Computed values

Crystal  Symmetry  Case  Functional  Remark  Result
non-crystalline In-Ga oxide of metal composition In:Ga = 1:2  -  O atom (bonded to 3 In; 2.77 Å from the defect) at an O vacancy holding two H (charge 0; as two H on metals; the missing O was bonded to 2 Ga; nearest metals Ga at 1.7 Å, Ga at 1.9 Å, Ga at 2.6 Å, In at 3.4 Å and In at 3.5 Å)  r2SCAN meta-GGA  not checked against measurements; a learned potential made the glass; includes a lasting rearrangement of the glass; with the core hole its sign may differ  initial-state O 1s core-level shift (CLS) from the mean O binding energy in the defect-free film -0.40 eV; O 1s binding energy shift in the initial-state approximation, relative to the same atom without the defect 0.03 eV
m-hafnium(IV) oxide  -  S_O-Ti_Hf complex, charge -1, spin 1/2, on the O site with 3 Hf at a mean 2.08 Å, about C1 symmetry, nucleus: S with 1 Ti at 2.31 Å and 2 Hf at 2.40 to 2.49 Å, part of the defect, 2.31 Å from the atom with the most spin  PBEsol on HSE06 geometries  -  e²Qq/h of ³³S -4.79 MHz; N↑ − N↓ in the atom's Voronoi cell 0.018 electrons
θ-Al2O3  C2/m  Ga on Al's site next to interstitial H, charge 0, spin 1/2, on the Al site with 4 O at a mean 1.77 Å, about C1 symmetry, nucleus: Al with 6 O at 1.82 to 2.02 Å, 4.32 Å from the atom with the most spin  DD-PBE0 on HSE06 geometries  this charge is never the stable one  ²⁷Al nuclear quadrupole coupling constant (NQCC) -5.24 MHz; N↑ − N↓ in the atom's Voronoi cell 0.005 electrons
gaseous VCl3(NHMe)  -  name: trichloro(methylamido)vanadium  G0W0@ωB97X-D3(BJ)//ωB97X-D3(BJ)  not checked against measurements  binding energy of occupied level 19, counted from the highest, with levels of like energy grouped 28.1 eV
thermally driven ALD of Ru on Ru(101̄1) with ruthenium 2,4-pentanedionate, Ru(C5H7O2)3, followed by H₂O  -  doses: 10 Pa for 2 s then 100 Pa for 10 s, with 5 s purges, acac: acetylacetonate  a mean-field microkinetic model on optB88-vdW//rev-vdW-DF2 (worse than guessing on published processes)  this model missed its lab check; the precursor already loosens a ligand as it lands; the model has no sink for the precursor's carbon, so any that stays limits growth  ALD window start temperature (temperature scan 50 to 400 °C) 250 °C
bare Ir(111)  -  band of the antisymmetric C-H stretch of CH3 bonded to N (the 3rd highest in wavenumber of 3 such; 3 modes per cell) at the reacting site after the step Hf(NMe2)4 → Hf(NMe2)3* + NMe2*, 1.0 nm² cell  rev-vdW-DF2  such values missed their lab check in r2SCAN+rVV10; the product may have lower forms  harmonic vibrational frequency (intensity-weighted average) 2863 cm^-1
vacancy on a W site near the interface of amorphous Al₂O₃ on monolayer WSe₂  -  3.2 Å deep in single-layer WSe₂ (interface 2), Se-coordinated site, CN = 6  HSE06+D3(BJ)  one site in one model; shallow levels aren't counted; includes a wider rearrangement of the stack; the carrier is trapped on other atoms nearby; a broken-symmetry spin state  most stable charge state for EF at the valence band maximum of monolayer WSe₂ 0.00 e; q_stable (EF = E_CBM of monolayer WSe₂) -3 e
Cl occupying the oxygen site in amorphous 1:4:1 In-Ga-Zn oxide  -  site: O, original bonds: O–Ga 1.83 Å, O–Ga 1.92 Å, O–Ga 2.15 Å  HSE06 hybrid DFT  a learned potential made the glass; not checked against measurements; one site in one model  Fermi level, counted upwards from the conduction band minimum, at which the ion takes two electrons and parts into a neutral O vacancy and a distant ion (charge +1) 0.44 eV
wurtzite aluminium nitride  P6₃mc  Ti_Al-Zr_Al complex, charge 0, spin 1, about Cs symmetry, nucleus: Al with 4 N at 1.88 to 1.92 Å, 3.0 Å from the atom with the most spin  PBEsol on HSE06 geometries  the ground state is unsure  ²⁷Al nuclear quadrupole coupling constant (NQCC) 4.23 MHz; N↑ − N↓ in the atom's Voronoi cell 0.011 electrons
(110)-oriented silicon with hydrogen surface termination outside the reaction site  -  band of the bend of SiH bonded to three Si (4 modes per cell) beside the reacting site before the step SiH3CH3(g) → SiH3* + CH3* (at two bonded surface atoms (bare Si and bare Si)), A_cell = 1.3 nm²  rev-vdW-DF2  not checked against measurements  infrared band strength per cell for out-of-plane polarisation 1.9 km/mol
α-cristobalite SiO₂(101) with a single-silanol density of 4.9 nm⁻²  -  band of the skeletal bend at CH bonded to two C and Hf (the lower in wavenumber of 2 such; 2 modes per cell) at the reacting site before the step O-Hf(C5H5)(NMe2)(OH)* + H2O → O-Hf(C5H5)(OH)2* + HNMe2 (earlier: HfCp(NMe2)3 binds at O-H and loses NMe2 as HNMe2, then H2O replaces the grafted group's NMe2 with OH, releasing HNMe2), A_cell = 1.6 nm²  rev-vdW-DF2  not checked against measurements  infrared band strength per cell for out-of-plane polarisation 0.8 km/mol
bare Pt(111)  -  ordered monolayer of the carboxylic acid C13H23F3O2 (R-COOH → RCOO* + ½ H2, R = 12,12,12-trifluorododecyl), 4.28 molecules per nm², 2 per cell  rev-vdW-DF2  this kind of calculation missed its lab check; such tilts were far too large  mean tilt angle θ of the tails relative to the surface normal 40.5 °
one Ti adatom at the A step of Ag(111), the step with a square microfacet  -  -  r2SCAN+rVV10  this method missed its lab check on barriers; the adatom is metastable, as it's lower once it enters or rearranges the surface  Ed on the upper terrace (hop mechanism) 0.007 eV; hop barrier for an adatom attached at the step's foot, moving along the step 0.239 eV; activation energy for hopping down over the step edge, starting at the upper edge 0.621 eV; Ehrlich–Schwöbel barrier via hopping (saddle-point energy at the step minus that on the terrace) 0.614 eV; descent saddle-point energy for the exchange mechanism, relative to the upper-edge adsorption site 0.194 eV; ΔEES for the exchange mechanism, ETS(descent) − ETS(terrace) 0.187 eV
gaseous RuH2F2  -  name: difluorodihydridoruthenium  G0W0@ωB97X-D3(BJ)//ωB97X-D3(BJ)  not checked against measurements  binding energy of occupied level 13, counted from the highest, with levels of like energy grouped 17.1 eV; binding energy of occupied level 14, counted from the highest, with levels of like energy grouped 35.5 eV; binding energy of occupied level 15, counted from the highest, with levels of like energy grouped 36.2 eV
F_O defect in a-In-Zn-O (In/Zn = 1/5)  -  averaged across sites, EF at the CBM, relative to half the F₂ and half the O₂ energies  DD-PBE0  a learned potential made the glass; not checked against measurements  energy required to form the defect in charge state +1 -0.97 eV
an antiparallel bilayer of CdI2 sliding from AbC AcB to AbC BaC stacking  -  sites lettered from the bottom, anions in capitals  DFT-LDA  not checked against measurements  monolayer C11^2D 31.0 N/m; monolayer C12^2D 9.7 N/m
oxidation of SiH(SiH₃)F-SiH₃ (a cluster analogue of silicon) at its Si-Si linkage by H₂O₂ plus NH₃ in aqueous media  -  multi-step oxidation pathway, 3 extra explicit waters, 1 mol L⁻¹ pre-associated etchant  ωB97M-V/SMD//B3LYP-D4  this method missed its lab check  gas-phase ΔEel part of the activation Gibbs energy at 25 °C 36.0 kJ/mol; contribution of implicit solvation to the free energy of activation at 25 °C -59.5 kJ/mol; zero-point correction to the Gibbs free energy barrier at 25 °C 5.9 kJ/mol; thermal contribution to the activation enthalpy (excluding zero-point energy) at 25 °C 1.2 kJ/mol; entropic contribution (−TΔS‡) to the Gibbs free energy of activation at 25 °C 52.2 kJ/mol
one Sb atom on free-standing monolayer 1T-ZrS2 with one S vacancy in the upper face  -  -  r2SCAN+rVV10  this method missed its lab check; may not be converged  energy at the through-sheet saddle point with respect to an adatom on the defect-free sheet 1.47 eV
tantalum(III) nitride  P6̄2m  C bound to the N vacancy  r2SCAN+rVV10 on rescaled r2SCAN geometries  not checked against measurements; the lowest interstitial has a host atom off its site, which may take a high barrier to reach; in the undisturbed crystal it would dissolve less, bind to vacancies much more strongly and perhaps move faster  log10 of the vacancy concentration per host atom required to trap 50% of the C at 100 °C -60.0; log10 of the vacancy concentration per host atom required to trap 50% of the C at 400 °C -33.0; log10 of the vacancy concentration per host atom required to trap 50% of the C at 800 °C -20.4
HfZrO4  Pc  Sc on Hf's site next to Y on Hf's site, polar orthorhombic phase, Hf and Zr in alternate (001) planes, charge -1, spin 1/2, about C1 symmetry, nucleus: Sc with 7 O at 2.05 to 2.32 Å, part of the defect, 2.05 Å from the atom with the most spin  r2SCAN on HSE06 geometries  not checked against measurements; this charge is never the stable one  e²qQ/h of ⁴⁵Sc 18.3 MHz
formation of Al(CH₃)Cl* and CH₃* from Al(CH₃)₂Cl* on the Al-terminated (110) face of Al₃Ta precoated with aluminum at 17.2 at./nm²  -  lateral cell area: 1.4 nm²  rev-vdW-DF2  this method missed its lab check on clean surfaces' barriers  activation energy (Ea) relative to the adsorbed reactant state 0.35 eV; energy of the activated complex relative to the reactant in the gas phase -0.57 eV
Ga_Al centre near the interface of Al₂O₃-capped Al₀.₂₅Ga₀.₇₅N(0001)  -  1.7 Å deep in a-Al₂O₃ on Ga-face Al₀.₂₅Ga₀.₇₅N (0001), interface 1, 5 O neighbours  r2SCAN meta-GGA  one site in one model; shallow levels aren't counted  charge state with the lowest formation energy at every Fermi level in the Al₀.₂₅Ga₀.₇₅N gap 0.00 e
In interstitial near the amorphous HfO₂/amorphous In₃GaZn₂O₈ interface  -  in a-HfO₂, 0.5 Å from interface 1, nearest neighbours 5 O (q = +3) and 5 O + 1 Zn (q = +1)  r2SCAN meta-GGA  one site in one model; includes a wider rearrangement of the stack; the defect moves or rebonds away from this site; not converged with the cell's size; the same calculation in HSE06 missed its lab check  effective correlation energy U_eff at charge state +2 -1.59 eV
the reaction Al(C2H5)3* → Al(C2H5)2* + C2H5* on Al/Co-terminated CoAl(110)  -  -  RPBE//rev-vdW-DF2  no saddle, as the path falls straight to the products  energy barrier of the proposed pathway from the adsorbed reactant 0.28 eV; energy of the highest point on the proposed path relative to the gas-phase reactant 0.03 eV
the gas-phase dissociative ionization e⁻ + Sc(NH2)(NEtMe)2 → Sc(NH2)(NEtMe)⁺ (rearranged) + NEtMe + 2 e⁻  -  -  B2GP-PLYP-D3(BJ)//ωB97X-D3(BJ)  not checked against measurements  thermodynamic threshold energy at 0 K 9.03 eV
reaction Ni(tmeda)Cl2* → Ni(tmeda)Cl* + Cl* on Ni/Si-terminated NiSi(111) precovered with 2.6 H per nm²  -  1.54 nm² cell, tmeda: tetramethylethylenediamine  harmonic transition-state theory on r2SCAN+rVV10//rev-vdW-DF2  the same calculation in rev-vdW-DF2 missed its lab check on clean surfaces' barriers; an adsorbed state may be short-lived; may be too fast, as any rise to the separated fragments isn't counted; may be bound too weakly, as this method favours another spin  log10 of the rate constant of the forward reaction in s⁻¹ at 200 °C 10.3; log10 of the rate constant of the forward reaction in s⁻¹ at 300 °C 10.7; log10 of the rate constant of the forward reaction in s⁻¹ at 400 °C 11.0
single oxygen atom on a suspended single-layer 1H-MoS₂ membrane with one sulfur atom missing from its upper side  -  -  transition-state theory on rev-vdW-DF2 on r2SCAN+rVV10 geometries  not checked against measurements; bonds of the sheet break open; the guest pulls one of the sheet's atoms from its place; assumes that the spin changes freely; rough, by a factor of ten or more; no tunnelling  log10(k / s⁻¹) for passage through the sheet from the landing site on approach from above, 25 °C -91.5; log10(k / s⁻¹) for passage through the sheet from the landing site on approach from above, 400 °C -33.3
amorphous 1:1:2 indium-gallium-zinc oxide  -  In atom (with a share of the trapped electrons; neighbours O at 2.11, 2.12, 2.25 and 2.44 Å; nearest metal Ga at 2.67 Å; 4.56 Å from the defect) at interstitial H (charge -1; as a hydroxyl; nearest metals Zn at 2.5 Å, Zn at 2.6 Å, Zn at 2.6 Å, Zn at 2.6 Å and In at 2.7 Å)  LAK on r2SCAN geometries  such values missed their lab check, which had only other elements; a learned potential made the glass; it may ionize in a larger cell; metals trap two of the electrons, and in HSE06 such forms are almost never as stable as charge +1; includes a lasting rearrangement of the glass  ¹¹⁵In C_Q 326 MHz; quadrupolar asymmetry 0.47
MgZnO2 (Pmc21) with Al on 6.25% of the Mg sites (1.3×10²¹ cm⁻³)  -  ordered alloy, periodic array of neutral dopants, at the undoped r2SCAN lattice, no spin-orbit coupling  TASK on r2SCAN geometries  not checked against measurements  number of free electrons per dopant atom 1
an N vacancy near the interface of Si3N4 on the polar faces of Al0.25Ga0.75N  -  1.4 Å into the Al0.25Ga0.75N from interface 1, the metal face, (0001), of Al0.25Ga0.75N against Si3N4, at a site bonded to 4 Ga  HSE06 hybrid DFT  one site in one model  net magnetic moment (spin only) in charge state +2 1 Bohr magnetons; R_min(Ga-Ga) across the vacancy (charge +2) 3.37 Å; maximum Hirshfeld spin moment on a single atom (Ga), charge state +2 0.15 Bohr magnetons
bare tetragonal SrTiO3(001), TiO2-ended  -  ordered monolayer of the phosphonic acid C6H7O3P (R-PO(OH)2 → RPO3H* + H*, R = phenyl, H* on a surface anion)  r2SCAN+rVV10 on rev-vdW-DF2 geometries  not checked against measurements; a small difference, which magnifies errors  differential reaction energy per molecule from 2.20 to 3.30 molecules/nm² (negative = favorable) -3.7 eV
(CH₃)₃CNH₂(ads) → CH₃C(CH₂)(CH₃)NH₂(ads) + H(ads) on MeCp-covered Rh(111) (1.9 MeCp/nm²)  -  lateral cell area: 1.57 nm²  harmonic transition-state theory on optB88-vdW//rev-vdW-DF2  the same calculation in rev-vdW-DF2 missed its lab check on clean surfaces' barriers; any barrier to entering the layer is left out; may be too fast, as any rise to the separated fragments isn't counted  base-10 logarithm of the reaction probability per incident gas molecule at 300 °C, if not blocked by the layer -0.6